Within HSE06, Rh on Hf's site in monoclinic HfO2 (P21/c) (net spin 1 μB at charge 0 and 0 μB at charge -1) (remark: such energies were too low in their lab check) is found to have a vertical emission energy for radiative electron capture at charge state 0 of 3.09 eV and a vertical absorption energy for exciting an electron from the defect at charge -1 to the conduction band of 4.72 eV. Within r2SCAN+rVV10, a tetragonal P4mm BaTiO₃(001) slab between two TiC(001) contacts held at the same potential (16 cation planes thick, ending in TiO2 below and BaO above, rock-salt TiC strained to fit the film, abrupt single-domain model, polarized toward the top interface, planes counted from the interface that the polarization points away from) (remark: not checked against measurements; the electrode is strained by up to 8.2%) is found to have a layer-resolved density of states at EF for cation layer 7 of 1.2e-05 per eV per cation, a layer-resolved density of states at EF for cation layer 8 of 2.1e-07 per eV per cation, a layer-resolved density of states at EF for cation layer 9 of 1.9e-06 per eV per cation, a layer-resolved density of states at EF for cation layer 10 of 6.5e-08 per eV per cation, a layer-resolved density of states at EF for cation layer 11 of 1.4e-05 per eV per cation and a layer-resolved density of states at EF for cation layer 12 of 8.4e-07 per eV per cation. *CHCC → *CH + *C2 on the Al-terminated (110) facet of Al₃Ti was studied in optB88-vdW//rev-vdW-DF2 (remark: not checked against measurements), where its energy of reaction with all species adsorbed separately equals 0.69 eV. A Ga atom (bonded to 4 O at 1.83 to 1.92 Å) in a-InGaZnO₄ (cooling rate 3 K/ps) (defect-free, melt-quenched sample 7) was studied in r2SCAN with semicore states (remark: such values missed their lab check; a learned potential made the glass), where its ⁷¹Ga quadrupolar coupling constant C_Q equals 23.0 MHz.